First-principles data

wolframite NbInO₄, (001) facet, 5.1 Å film by DFT-HSE06 → calculated minimum vertical band gap 4.464 eV
3R-CuYO₂, Rh_Cu, 14.3% Rh by vdW-DF-cx → net magnetic moment of the simulation cell (spin only) 2 μ_B
CoRhHfSc in F-43m, No. 216, (110) facet, 6.7 Å film by DFT-PBEsol → work function Φ 4.1 eV
BaMg2AuZn in I4mm, (100) surface, 6.7 Å film by DFT-PBEsol → work function Φ 3.2 eV
Ni2AgIn2 in P3m1, (11-20) surface, 4.3 Å film by DFT-HSE06 → work function Φ 4.2 eV
Sr₆SeTe₅ in C2/m, No. 12, Bi_Te (site 1 of 3), 1 in 15 by WC → net magnetic moment of the simulation cell (spin only) 0.993 μ_B, max. atomic spin moment ms 0.515 μ_B
CaAsSe₃ in P1, No. 1, C_As (site 1 of 2), 1 in 6 by DD-r2SCANH (remark: doubtful) → calculated widest DOS gap near the Fermi level EF 0.962 eV, calculated highest occupied to lowest unoccupied eigenvalue gap 0.962 eV
Nb in Cccm, No. 66 by DFT-r2SCAN → calculated band gap Eg 0.0 eV; vs expt.: Nb (phase not stated): band gap 0 eV (a metal, no gap)
Zr₂Si in P31m, No. 157, Ga_Si (site 1 of 2), 1 in 9 by r2SCAN+SOC → DOS near EF (about ±0.4 eV) 0.780 states/eV per atom
Pd3Ni4 in R3m by PET-OMat-S (machine-learned potential) → enthalpy of formation 0.1 eV/atom
Ti3Nb2C4 in C2/m by PET-OMat-S (machine-learned potential) → enthalpy of formation -0.8 eV/atom
BaSr2CaSb2O in I4mm, (100) surface, 9.9 Å film by DFT-HSE06 → electron affinity (EA) 1.9 eV
Pt₄Se₃S in Pm-3m, No. 221 by DFT-HSE06 (remark: doubtful: it includes the strain energy of another functional's geometry) → enthalpy of formation 0.0 eV/atom
AlCr₄AgS₈ in F-43m, No. 216, neutral Agᵢ, 28-atom cell by DFT-HSE06 (remark: not the ground state; doubtful: the moment doesn't fit the electron count, so bands are partly filled on this k-mesh) → calculated widest DOS gap near the Fermi level EF 1.040 eV, calculated highest occupied to lowest unoccupied eigenvalue gap 0.000 eV, net magnetic moment of the simulation cell (spin only) 24.75 μ_B, max. atomic spin moment ms 3.248 μ_B
NiGdO₃ in Pnma, No. 62, (100) facet, 5.5 Å film by DFT-HSE06 → calculated band gap Eg 1.6 eV
FeKSSe in P2, No. 3, neutral V_Fe (site 2 of 2), 48-atom cell by MN15 → net magnetic moment of the simulation cell (spin only) 4 μ_B, max. atomic spin moment ms 3.581 μ_B
Ti3TaNb2Ru6 in P-3m1, neutral Ru vacancy (next to 4 Nb and 4 Ti), 36-atom cell, from the pure elements by DFT-r2SCAN → formation energy 1.2 eV
Ni₃PtPdGeSi₃ in Pm, No. 6 by PET-OMat-S (machine-learned potential) → bulk modulus B0 159 GPa
GaIn₂P₂Sb in I-4m2, No. 119 by PET-MAD-S 1.6+D3(BJ) (machine-learned potential) (remark: without LO-TO splitting) → highest optical phonon frequency at Γ 331 cm⁻¹
Sr2Mn2OSe2F2 in I4/mmm by DFT-r2SCAN → max. atomic spin moment ms 4.133 μ_B
4H(a)-TaSe₂, Ru_Ta (site 1 of 3), 1 in 16 by r2SCAN+D3(BJ) (remark: doubtful: the cells may differ in a second way, such as a distortion that only some of them made, so their differences needn't come from the stated change) → DOS near EF (about ±0.4 eV) 0.485 states/eV per atom
SnZrScC in P6₃mc, No. 186 by DFT-r2SCAN → a 3.374 Å, unit cell dimension c 14.71 Å, crystallographic density Dx 6.112 g cm⁻³, average nearest-neighbour interatomic distance 2.505 Å, shortest interatomic distance 2.296 Å
InPt₄Sc₃ in R-3m, No. 166 by r2SCAN+SOC (remark: doubtful: it includes the strain energy of another functional's geometry) → enthalpy of formation -1.2 eV/atom
CoYSb₂ in P4/nmm, No. 129, (100) facet, 8.5 Å film by HSEsol → magnetic moment 0.4 μB per atom